First-principles data

- hexagonal germanium carbide in P-6m2, (11-20)-oriented surface, film thickness 6.4 Å: PBEsol surface energy per unit area 1.9 J/m^2
- monoclinic In5Cl3I2 in C2/m, (1 0 0)-oriented surface, film thickness 19.0 Å: HSE06 surface energy per unit area 0.0 J/m^2
- monoclinic MgAg8In2 in C2/m, (1 0 0)-oriented surface, film thickness 14.3 Å: LDA (remark: doubtful: it includes the strain energy of another functional's geometry) surface energy per unit area 1.1 J/m^2
- trigonal PbSn2Se2Te in P3m1, (11-20)-oriented surface, film thickness 6.5 Å: PET-OMat-S (machine-learned potential) surface energy per unit area 0.3 J/m^2
- monoclinic CsAuSe3 in C2/c, (0 0 1)-oriented surface, film thickness 10.6 Å: LDA (remark: doubtful: it includes the strain energy of another functional's geometry) surface energy per unit area 0.2 J/m^2
- tetragonal Nb4Sn3 in I4/mmm, (1 0 1)-oriented surface, film thickness 7.0 Å: rev-vdW-DF2 (remark: doubtful: it includes the strain energy of another functional's geometry) surface energy per unit area 1.7 J/m^2
- monoclinic IrRhAl4 in C2/m, (0 1 0)-oriented surface, film thickness 5.4 Å: optB88-vdW (remark: doubtful: it includes the strain energy of another functional's geometry) surface energy per unit area 2.2 J/m^2
- tetragonal Zr5RuFe4 in P4/mmm, (1 1 0)-oriented surface, film thickness 6.7 Å: MACE-MPA-0 (machine-learned potential) surface energy per unit area 1.9 J/m^2
- KYTe2 in R-3m, (10-10) surface, 5.1 Å film: MACE-MPA-0 (machine-learned potential) surface energy per unit area 0.5 J/m^2
- tetragonal WPd3 in I4/mmm, (1 0 0)-oriented surface, film thickness 3.8 Å: PBEsol surface energy per unit area 2.2 J/m^2
- Pr2CuO4 in I4/mmm, (100) surface, 7.8 Å film: PBEsol surface energy per unit area 1.1 J/m^2
- rhombohedral Mg2Cd3Se3Te2 in R3m, (11-20)-oriented surface, film thickness 4.4 Å: HSE06 surface energy per unit area 0.3 J/m^2
- orthorhombic Bi2Se2Te in Immm, (1 0 0)-oriented surface, film thickness 6.4 Å: r2SCAN surface energy per unit area 0.5 J/m^2
- cubic Fr2NaAlCl6 in Fm-3m, (1 1 0)-oriented surface, film thickness 7.3 Å: PBEsol surface energy per unit area 0.2 J/m^2
- tetragonal AuAlS2 in P4_2/m, (1 0 1)-oriented surface, film thickness 12.5 Å: PBEsol surface energy per unit area 0.4 J/m^2
- rhombohedral MoPd3 in R-3m, (10-10)-oriented surface, film thickness 7.9 Å: MEAM (force field) surface energy per unit area 1.9 J/m^2
- orthorhombic Ni2CuAl in Pmmm, (1 1 0)-oriented surface, film thickness 10.3 Å: WC (remark: doubtful: it includes the strain energy of another functional's geometry) surface energy per unit area 1.8 J/m^2
- tetragonal Fe2GeSi in P4/mmm, (1 1 0)-oriented surface, film thickness 7.9 Å: LDA (remark: doubtful: it includes the strain energy of another functional's geometry) surface energy per unit area 1.8 J/m^2
- trigonal CoPdSb2 in P-3m1, (10-10)-oriented surface, film thickness 6.8 Å: r2SCAN surface energy per unit area 1.0 J/m^2
- Cs2RbFeF6 in Fm-3m, (110) surface, 6.5 Å film: HISS (remark: doubtful: it includes the strain energy of another functional's geometry) surface energy per unit area 0.3 J/m^2
- tetragonal MgSc3Pd2 in P4/mmm, (1 1 0)-oriented surface, film thickness 4.7 Å: MACE-MPA-0 (machine-learned potential) surface energy per unit area 1.0 J/m^2
- hexagonal Mo3InS3 in P6_3/m, (0001)-oriented surface, film thickness 4.4 Å: SCAN+rVV10 (remark: doubtful: it includes the strain energy of another functional's geometry) surface energy per unit area 1.0 J/m^2
- rhombohedral BaCu2Al in R-3m, (11-20)-oriented surface, film thickness 12.8 Å: HSE12 (remark: doubtful: it includes the strain energy of another functional's geometry) surface energy per unit area 0.9 J/m^2
- rhombohedral FeCo2Ni2 in R3m, (11-20)-oriented surface, film thickness 3.7 Å: r2SCAN surface energy per unit area 2.4 J/m^2
- tetragonal Ti3Se in I-4, (1 0 0)-oriented surface, film thickness 10.1 Å: r2SCAN surface energy per unit area 1.8 J/m^2
- trigonal MgBe2N2 in P-3m1, (10-11)-oriented surface, film thickness 6.8 Å: r2SCAN surface energy per unit area 1.2 J/m^2
- trigonal HfPd3Al2 in P-3m1, (10-10)-oriented surface, film thickness 3.8 Å: N12 (remark: doubtful: it includes the strain energy of another functional's geometry) surface energy per unit area 1.9 J/m^2
- L12 Au3Cu, (3 1 1)-oriented surface, film thickness 6.0 Å: PBEsol surface energy per unit area 1.3 J/m^2
- gold, (11-20)-oriented surface, film thickness 10.3 Å: PET-OMat-S (machine-learned potential) surface energy per unit area 0.8 J/m^2 [lab value: Au (Fm-3m): mean surface energy = 1.39 J/m² (polycrystal)]
- monoclinic Ba4Bi2S in C2/m, (0 0 1)-oriented surface, film thickness 8.4 Å: WC (remark: doubtful: it includes the strain energy of another functional's geometry) surface energy per unit area 0.5 J/m^2
- PdAu2Sn2 in C2/c, (001) surface, 6.6 Å film: PBEsol surface energy per unit area 0.8 J/m^2
- monoclinic LuH2O2Cl in P2_1/m, (0 1 0)-oriented surface, film thickness 6.9 Å: PBEsol surface energy per unit area 0.6 J/m^2